DFT results

We ran optB88-vdW on the (111) facet of Co in Fm-3m, No. 225 (6.1 Å film) and found that its workfunction is 5.00 eV. As measured, Co (fcc, Fm-3m) has a work function of 5 eV.

We ran PBEsol+D3(BJ) on the (11-20) facet of ZnAu in P63/mmc, No. 194 (8.1 Å film) and found that its workfunction is 4.40 eV.

When the (010) facet of NiCoGe2 in Pmn21, No. 31 (21.3 Å film) is calculated with PBE, the workfunction is 4.64 eV.

We ran LDA on the (100) facet of Co2VTiSi2 in Pmn21, No. 31 (5.4 Å film) and found that its workfunction is 4.88 eV.

We ran PBEsol on the (110) surface of Ti2MnCo in P4/mmm (6.2 Å film) (remark: doubtful) and found that its workfunction is 4.52 eV.

We ran WC on the (10-10) surface of WP in P63mc (10.4 Å film) and found that its workfunction is 4.84 eV.

When the (100) facet of Mo6W in C2/m, No. 12 (9.0 Å film) is calculated with revPBE, the workfunction is 3.85 eV.

We ran PBEsol on the (100) facet of BiFeI in Pmn21, No. 31 (7.5 Å film) and found that its workfunction is 4.18 eV.

When the (100) facet of CuAu in Pmmn, No. 59 (7.0 Å film) is calculated with PBEsol, the workfunction is 4.87 eV.

When the (100) facet of ordered TiGe0.5Si1.5 in C2, No. 5 (8.4 Å film) is calculated with LDA, the workfunction is 4.45 eV.

We ran PBEsol on the (001) surface of MnSe in Fm-3m (7.9 Å film) (remark: not the ground state) and found that its workfunction is 4.35 eV.

We ran PBEsol on the (110) facet of Al3Rh in P4/mmm, No. 123 (6.0 Å film) and found that its workfunction is 4.58 eV.

We ran AM05 on the (001) surface of tetragonal WSi2 in I4/mmm (11.7 Å film) and found that its workfunction is 4.39 eV. In the lab, WSi2 (I4/mmm) shows a work function of 4.62 eV.

We ran PBE on the (001) facet of MoW2Si6 in C222, No. 21 (13.3 Å film) and found that its workfunction is 4.26 eV.

When the (100) facet of FeB-type TiSi (12.9 Å film) is calculated with PBE, the workfunction is 2.93 eV.

When the (110) facet of Pd (4.1 Å film) is calculated with optB88-vdW, the workfunction is 4.97 eV. Experimentally, it has a work function of 5.07 eV (single crystal, (110) face, recommended from several methods).

We ran r2SCAN on the (001) facet of ordered Zr0.2Ti0.8N in Immm, No. 71 (22.8 Å film) and found that its workfunction is 2.85 eV.

When the (110) facet of RuOsB4 in Pmm2, No. 25 (12.2 Å film) is calculated with PBEsol, the workfunction is 5.47 eV.

We ran PBEsol on the (11-20) facet of PtLi in P-6m2, No. 187 (8.3 Å film) and found that its workfunction is 3.88 eV.

We ran LDA on the (10-11) facet of GeSb2Se2Te2 in R-3m, No. 166 (3.5 Å film) and found that its workfunction is 4.99 eV.

When the (100) facet of AgCa in Cmcm, No. 63 (6.1 Å film) is calculated with LDA, the workfunction is 2.70 eV.

When the (100) facet of ordered CrAs0.5Sb0.5 in Pmn21, No. 31 (7.3 Å film) is calculated with LDA, the workfunction is 4.65 eV.

We ran r2SCAN on the (010) facet of TiZrHfN3 in Imm2, No. 44 (9.0 Å film) and found that its workfunction is 2.21 eV.

We ran PBEsol on a film, in (10-10) orientation, of AgScGe (about 8 Å thick (on the ordered crystal's own axes), with Zn for the outermost Ag) and found that its workfunction is 4.01 eV.